## fluorinated β-Ga2O3(010), with 11.6 F per nm², ligand transfer F* + SiH2Cl2 → Cl* + SiH2FCl, which hands Cl to a top Ga atom (originally bonded to 3 F and 2 O), 1.37 nm² cell
r2SCAN+rVV10 results
remark: the surface is metastable, as it has a lower form
Cl-Ga separation at the saddle point (bond formed in the reaction): 2.27 Å
Si-F separation at the saddle point (bond formed in the reaction): 1.72 Å
r(Si-Cl) at the TS, bond broken: 2.55 Å
lower bound on ν‡, the imaginary frequency at the saddle point: 59 cm-1